DFT results

Task: estimate the r2SCAN ΔSCF on r2SCAN+rVV10 geometries result for a Br atom (in Br3Si; bonded to Si; one of 3 alike) of reacted SiBr4 (split into Br3HOSi (with OH from the slab, with no bond to the surface) and Br (on Al)) on amorphous Al2O3 with a surface OH density of 7.2 nm⁻² (coverage 0.90 per nm²) (remark: its lab check passed, but had no case like this; one small patch, and a learned potential made the glass; the surface is metastable, as it has a lower form; other products may be lower).
Answer: Br 3d5/2 core ionization energy (relative to the vacuum level of the surface with no adsorbate, calibrated using one experimental peak) 75.25 eV

Q: What does rev-vdW-DF2 give for the band of the scissor of OH2 bonded to Hf (3 modes per cell) on hydroxylated m-HfO2(-111) with 2.3 terminal OH, 2.3 bridging OH and 2.3 adsorbed H2O per nm² (1.3 nm² cell) (remark: such values missed their lab check in r2SCAN+rVV10)?
A: The harmonic band position averaged over modes with intensities as weights is 1619 cm-1.

Q: What does PBEsol ΔSCF on r2SCAN geometries give for a Si atom (bonded to 2 O at 1.66 to 1.73 Å and 3 Mo at 2.38 to 2.97 Å; 2.0 Å into the amorphous SiO2 from the electrode's outer plane) in a stack of Mo(110)/a-SiO2/Mo(110) (+1.8 O/nm²) (remark: atoms' shifts narrowly missed their lab check; one small model of the interface; the stack has a lower, rebuilt form; the oxide's binding energies are probably too high)?
A: The Si 2p binding energy relative to the Fermi level, calibrated to one measured line is 100.95 eV.

Q: What does r2SCAN+rVV10 give for an I atom (bonded to Hf; one of 4 alike) of gaseous hafnium tetraiodide (HfI4) (isolated molecule)?
A: The I–Hf bond length is 2.66 Å.

Task: estimate the r2SCAN result for an O atom (bonded to 2 Ga and 1 Zn; 3.33 Å from the defect) at an O vacancy holding one H (charge +1; as H on metal; the missing O was bonded to 2 In and 1 Ga; nearest metals Ga at 1.8 Å, In at 2.1 Å, In at 2.2 Å, Ga at 3.1 Å and Ga at 3.2 Å) in non-crystalline In–Ga–Zn oxide with [In]:[Ga]:[Zn] = 1:3:2 (remark: such values missed their lab check; a learned potential made the glass).
Answer: nuclear quadrupole coupling constant C_Q of ¹⁷O -4.16 MHz and quadrupolar asymmetry parameter η_Q 0.47

Task: estimate the PBEsol on rescaled r2SCAN geometries result for interstitial O in TiAl3 in I4/mmm (under 1 bar each of H2O and H2, if no compound forms) (remark: not checked against measurements).
Answer: base-10 logarithm of the solid solubility of oxygen at 100 °C in atoms per matrix atom -3.5, base-10 logarithm of the solid solubility of oxygen at 400 °C in atoms per matrix atom -2.6 and base-10 logarithm of the solid solubility of oxygen at 800 °C in atoms per matrix atom -2.1

Task: estimate the rev-vdW-DF2//r2SCAN+rVV10 result for the etch step *Zn + *OH + HCl(g) → *Zn-Cl + H2O(g) (HCl turning OH into H2O, with its Cl going to Zn) on amorphous InGaZnO4 (6.9 OH/nm²) (1.16 nm² cell) (remark: not checked against measurements; one patch of a glass that a learned potential made; the surface is metastable, as it has a lower form).
Answer: E_rxn at the best site found, isolated reactants to isolated products -0.77 eV

Q: What does optB88-vdW//r2SCAN+rVV10 give for the reaction [C6H5N]H* + MoCl5 → [C6H5N]MoCl4* + HCl at a full inhibitor layer of aniline (bound by aniline + OH* → C6H6N* + H2O; 3.6 per nm²) on OH-covered wurtzite CoO(0001) (5.7 bridging OH/nm²) as a model for the native oxide on Co (1.40 nm² cell) (remark: not checked against measurements; the separated products may be too high; this method nearly closes the oxide's gap)?
A: The reaction energy between isolated reactants and isolated products is -0.48 eV.

Task: estimate the HISS result for interstitial O in amorphous In-Ga oxide (In:Ga = 1:5) (at a site where it rests at charge 0 as a peroxide ion, with O bonded to Ga at 1.95 Å, Ga at 1.98 Å, and O bonded to Ga at 1.92 Å, In at 2.58 Å, Fermi level at the conduction band minimum, against ½O2) (remark: a learned potential made the glass; not checked against measurements, and a related check on crystals missed; a single hole may be bound too weakly; one site in one model).
Answer: E^f (q = -1) -0.70 eV

Task: estimate the HSE06 on r2SCAN geometries result for an O atom (bonded to 2 In and 1 Ga; 3.77 Å from the defect) at interstitial H (charge -1; as a hydroxyl; nearest metals Ga at 2.4 Å, In at 2.5 Å, In at 2.6 Å, Zn at 2.7 Å and In at 3.0 Å) in non-crystalline In–Ga–Zn oxide with [In]:[Ga]:[Zn] = 2:1:1 (remark: such values missed their lab check; a learned potential made the glass; it may ionize in a larger cell; metals trap two of the electrons, and in HSE06 such forms are almost never as stable as charge +1).
Answer: nuclear quadrupole coupling constant C_Q of ¹⁷O 4.30 MHz

Q: What does r2SCAN on HSE06 geometries give for a Ti substitutional in Si (charge -1, spin 1/2, about D2d symmetry, nucleus: Ti with 4 Si at 2.50 Å, part of the defect and with the most spin) (remark: not checked against measurements; sensitive to the k-mesh)?
A: The C_Q(⁴⁷Ti) is 12.0 MHz.

Task: estimate the transition-state theory on r2SCAN+rVV10 result for the reaction Et2S → C2H5S* + C2H5* (Et2S = diethyl sulfide) on bare Cu(111) surface (0.88 nm² cell, gas at 10 Pa) (remark: this method missed its lab check on sticking probabilities; a structure isn't fully relaxed; the product can fall back, so it assumes a further step that takes 1 s; with estimated vibrations).
Answer: log10 of the net rate per site in s⁻¹ at 150 °C, ignoring competing reactions -2.9, log10 of the net rate per site in s⁻¹ at 250 °C, ignoring competing reactions -1.0, log10 of the net rate per site in s⁻¹ at 350 °C, ignoring competing reactions -2.5 and log10 of the net rate per site in s⁻¹ at 450 °C, ignoring competing reactions -3.9

Q: What does scalar-relativistic CCSD(T) give for the isolated neutral Cr–Ni diatomic system (lowest electronic state found, classical scattering by the repulsive part of the potential, by centre-of-mass energy) (remark: not checked against measurements; less sure, as one determinant describes the pair poorly)?
A: The diffusion cross section at 100 eV is 3.04 Å², the diffusion cross section at 300 eV is 1.89 Å², the diffusion cross section at 1000 eV is 1.02 Å² and the diffusion cross section at 3000 eV is 0.541 Å².

Q: What does r2SCAN+rVV10 give for single Na atom on freestanding pristine monolayer 1T-PtSe2 (where it lands) (remark: this method missed its lab check)?
A: The distance from the sheet's mid-plane is 3.33 Å.

Q: What does r2SCAN give for an O atom (neighbours Ga at 1.85 Å (which has 4 O), Ga at 1.92 Å (3 O), Ga at 1.92 Å (5 O); 3.23 Å from the defect) at an O vacancy (charge +1; the missing O was bonded to 2 Ga; nearest metals Ga at 1.7 Å, Ga at 1.9 Å, Ga at 3.0 Å, Ga at 3.5 Å and Ga at 3.6 Å) in a-Ga2O3 (remark: a learned potential made the glass; this form is never the stable one in HSE06)?
A: The s contribution to the local spin moment in the PAW sphere is 0.007 electrons and the p-orbital spin population in the atom's PAW sphere is 0.057 electrons.

Task: estimate the PBEsol result for N atoms dispersed at random in the lattice interstices of CuAl2 in I4/mcm (2.9 per 100 lattice sites).
Answer: typical spacing from one nitrogen atom to the closest other nitrogen atom 5.13 Å, typical nearest-neighbor distance from N to Cu 3.09 Å, typical nearest-neighbor distance from N to Al 1.89 Å, typical spacing from one copper atom to the closest other copper atom 2.39 Å, typical nearest-neighbor distance from Cu to Al 2.53 Å and typical spacing from one aluminum atom to the closest other aluminum atom 2.71 Å

Q: What does r2SCAN give for an O atom (of a hydroxyl; neighbours In at 2.23 Å (which has 6 O), In at 2.25 Å (6 O); H at 0.986 Å; 0.99 Å from the defect) at interstitial H (charge -1; as a hydroxyl; nearest metals Ga at 2.3 Å, In at 2.6 Å, In at 2.7 Å, Ga at 2.7 Å and In at 2.9 Å) in non-crystalline In–Ga–Zn oxide with [In]:[Ga]:[Zn] = 2:2:1 (remark: such values missed their lab check; a learned potential made the glass; the structure isn't a minimum in HSE06; metals trap two of the electrons, and in HSE06 such forms are almost never as stable as charge +1)?
A: The nuclear quadrupole coupling constant C_Q of ¹⁷O is -4.98 MHz and the quadrupolar asymmetry parameter η_Q is 0.28.

Q: What does rev-vdW-DF2 give for the decomposition of chemisorbed or physisorbed CHC to surface-bound C2 and H on Al/Co-terminated CoAl(110) (remark: not checked against measurements; the program warned about an electronic state)?
A: The ΔE of reaction with adsorbates at infinite separation is 0.28 eV.

Q: What does rev-vdW-DF2 give for an ordered monolayer of the thiol C6H6S (R-SH → RS* + ½ H2, R = phenyl) on pristine Pt(111) (remark: not checked against measurements; a small difference, which magnifies errors)?
A: The differential reaction energy per molecule from 3.75 to 4.28 molecules/nm² (negative = favorable) is -0.5 eV and the differential reaction energy per molecule from 4.28 to 5.00 molecules/nm² (negative = favorable) is -0.8 eV.

Q: What does LC-ωPBE-D3(BJ)/SMD//B3LYP-D4 give for aq. HO2⁻ oxidation of Ge(OH)3-SiH3 (Ge-Si bond, cluster model for SiGe) (3 further explicit waters, etchant at 1 mol/L, multistep oxidation) (remark: this method missed its lab check)?
A: The Gibbs energy change ΔG for forming the prereaction complex from the separated reactants at 25 °C is -1.4 kJ/mol, the activation free energy from the separated reactants to the first transition state (Si–O bond formation) at 25 °C is 20.8 kJ/mol, the G(INT1) − G(separated reactants) at 25 °C with the bond intact is 10.6 kJ/mol, the free energy of the second transition state (Ge–Si bond breaking) relative to the isolated reactants at 25 °C is 26.0 kJ/mol, the ΔG(INT2) vs. separated reactants (bond broken, site left vacant, 25 °C) is -22.9 kJ/mol and the TS3 free energy relative to the reactants at infinite separation (Si-O bond-forming step with H transfer, T = 25 °C) is 10.6 kJ/mol.

Q: What does RPBE//rev-vdW-DF2 give for H2* dissociation to 2 H* on W(110) (remark: not checked against measurements)?
A: The ΔE of reaction with adsorbates at infinite separation is -1.01 eV.

Q: What does r2SCAN+rVV10//rev-vdW-DF2 give for CH3CC* + O* → CH2CC* + OH* on Mo(110) (remark: the same calculation in rev-vdW-DF2 missed its lab check)?
A: The reaction barrier referenced to the separately adsorbed reactants is 1.78 eV.

Q: What does optB88-vdW//rev-vdW-DF2 give for the reaction H2* + Cl* → HCl* + H* on Mo/Si-terminated tetragonal MoSi2(110) (remark: the same calculation in rev-vdW-DF2 missed its lab check)?
A: The reaction barrier referenced to the separately adsorbed reactants is 1.35 eV.

Q: What does PBE0-D3(BJ)//ωB97X-D3(BJ) give for gaseous NiCl2(thf) (name: dichloro(tetrahydrofuran)nickel) (remark: not checked against measurements)?
A: The vertical IP is 9.69 eV, the EA_vert is 1.73 eV, the AEA is 1.96 eV and the vertical detachment energy (VDE) of the anion is 2.29 eV.